DFT results

Calculations on the (111) L12 CrPt3 surface in Pm-3m, cubic (8.9 Å thick layer) with DFT-PBEsol yield a net spin moment of 0.64 μB/atom.
Calculations on LaZrNi2Ge2 in P-3m1, trigonal with DFT-PBEsol (remark: without LO-TO splitting) yield a highest Γ-point phonon frequency of 245 cm-1.
With DFT-r2SCAN, we obtain for the (010) ordered Hg0.5Zn0.5S surface in Pmc2_1, orthorhombic (20.7 Å thick layer) an IP of 5.91 eV.
With PBEsol+D3(BJ), we obtain for LiBeN in P2_1/c, monoclinic (remark: doubtful: it includes the strain energy of another functional's geometry) an E_form of -0.94 eV atom⁻¹.
Calculations on ZrMoN in P4/nmm, tetragonal with MVS yield an average DOS within approximately ±0.2 eV of the Fermi level of 0.404 states/eV per atom.
With N12-SX, we obtain for Ca4Al3GaO10 in Cm a computed band-gap energy of 5.11 eV.
Calculations on RhNi4 in I4/mmm, tetragonal with MACE-MPA-0 (machine-learned potential) yield a c44 of 137.2 GPa, a Poisson's ratio from the Hill-averaged bulk and shear moduli of 0.303, a longitudinal acoustic velocity (polycrystalline average) of 6.076 km s⁻¹, a polycrystalline transverse sound velocity of 3.231 km s⁻¹ and a Debye temperature from elastic constants of 473.4 K.
Calculations on the (010) surface of BaRu2O6 in Pbam (10.1 Å film) with DFT-HSE06 yield a computed band-gap energy of 0.00 eV.